Simulation summary

According to r²SCAN, orthorhombic N4U3Zr [No. 65] has a maximum local magnetic moment of 1.68 μB, a μ_0M_s of 0.55 T, an absolute spin polarisation at the Fermi level of 43 % and a lowest energy among non-FM spin configurations, referenced to FM of 6 meV per magnetic atom.

At the r²SCAN level, Ga4Ti7O16 [P63/mmc] (remark: the magnetic order is undecided) shows a maximum local magnetic moment of 0.64 μB, a μ_0M_s of 0.00 T, an absolute spin polarisation at the Fermi level of 0.00 % and a lowest energy among non-FM spin configurations, referenced to FM of -14 meV per magnetic atom.